{"compound": "surface reaction CH2CCHC(CH2)O_ads → CH2CCHCCH2_ads + O_ads on single-crystal Mo(111)", "method": "harmonic transition-state theory on r²SCAN+rVV10//rev-vdW-DF2", "remark": "the same calculation in rev-vdW-DF2 missed its lab check on barriers", "log10 of the forward rate constant in s⁻¹ at 200 °C": 3.0, "log10 of the forward rate constant in s⁻¹ at 300 °C": 4.8, "log10 of the forward rate constant in s⁻¹ at 400 °C": 6.1, "log10 of the backward rate constant in site⁻¹ s⁻¹ at 300 °C and unit coverages": -0.9}
{"compound": "reaction Al(Me-amd)(CH3)2* → Al(CH3)2* + Me-amd* on Ru(10-11)", "system": "Me-amd: N,N'-dimethylacetamidinate", "method": "harmonic transition-state theory on rev-vdW-DF2", "remark": "this method missed its lab check on barriers", "log10 of the forward rate constant in s⁻¹ at 200 °C": 9.1, "log10 of the forward rate constant in s⁻¹ at 300 °C": 9.8, "log10 of the forward rate constant in s⁻¹ at 400 °C": 10.3, "log10 of the backward rate constant in site⁻¹ s⁻¹ at 300 °C and unit coverages": 5.9, "log10 of the reaction probability per gas-surface collision at 300 °C": 0.0}
{"compound": "reaction Mo(Cp)* → Mo* + (Cp)* on Si-terminated Mo3Si(110)", "method": "harmonic transition-state theory on r²SCAN+rVV10//rev-vdW-DF2", "remark": "the same calculation in rev-vdW-DF2 missed its lab check on barriers", "log10 of the forward rate constant in s⁻¹ at 200 °C": -16.0, "log10 of the forward rate constant in s⁻¹ at 300 °C": -10.9, "log10 of the forward rate constant in s⁻¹ at 400 °C": -7.3, "log10 of the backward rate constant in site⁻¹ s⁻¹ at 300 °C and unit coverages": 8.8}
{"compound": "SiCl(a) + H(a) → HCl(a) + Si(a) on Rh(111)", "method": "harmonic transition-state theory on r²SCAN+rVV10//rev-vdW-DF2", "remark": "the same calculation in rev-vdW-DF2 missed its lab check on barriers; only an estimate, as no saddle converged; the slab's lower magnetic state isn't used", "log10 of the forward rate coefficient in s⁻¹ per surface site at 200 °C, for unit coverages of the reactants": -5.7, "log10 of the forward rate coefficient in s⁻¹ per surface site at 300 °C, for unit coverages of the reactants": -2.2, "log10 of the forward rate coefficient in s⁻¹ per surface site at 400 °C, for unit coverages of the reactants": 0.2, "log10 of the backward rate constant in site⁻¹ s⁻¹ at 300 °C and unit coverages": 11.4}
{"compound": "cyclo[CH(O)CHCHCHCHCH]* → cyclo[CCHCH(O)CHCHCH]* + H* on Ir(111)", "method": "harmonic transition-state theory on rev-vdW-DF2", "remark": "this method missed its lab check on barriers", "log10 of the forward rate constant in s⁻¹ at 200 °C": 4.2, "log10 of the forward rate constant in s⁻¹ at 300 °C": 5.9, "log10 of the forward rate constant in s⁻¹ at 400 °C": 7.0, "log10 of the backward rate constant in site⁻¹ s⁻¹ at 300 °C and unit coverages": 9.0}
{"compound": "reaction H2* → 2 H* on Ni/Si-terminated NiSi(111) precovered with 10.4 Si per nm²", "system": "periodic surface cell of 1.16 square nanometres", "method": "harmonic transition-state theory on optB88-vdW//rev-vdW-DF2", "remark": "the same calculation in rev-vdW-DF2 missed its lab check on clean surfaces' barriers", "log10 of the forward rate constant in s⁻¹ at 200 °C": 5.8, "log10 of the forward rate constant in s⁻¹ at 300 °C": 6.5, "log10 of the forward rate constant in s⁻¹ at 400 °C": 7.0, "log10 of the backward rate constant in site⁻¹ s⁻¹ at 300 °C and unit coverages": -1.3, "log10 of the reaction probability per gas-surface collision at 300 °C": -4.9}